Computed values

Si-I, defect pair of a Ni interstitial and Bi on a lattice site (Ni_i–Bi_Si), net spin moment: 0 μB for charge +1, 1 μB for charge 0; r2SCAN + one-dimensional multiphonon theory with HSE06 coupling (remark: the pair isn't bound at some charges; depends on the cell's size; other routes probably dominate; such values missed their lab check badly, and real capture can be far faster); electron trapping cross-section at room temperature, direct multiphonon mechanism, trap charge +1 before capture: 1.9e-14 cm²
gas-phase dissociation Hf(OMe)3(OSiMe3) → Hf(OMe)3 + OSiMe3; B2GP-PLYP-D3(BJ)//ωB97X-D3(BJ) (remark: not checked against measurements); ΔE_diss(0 K): 6.11 eV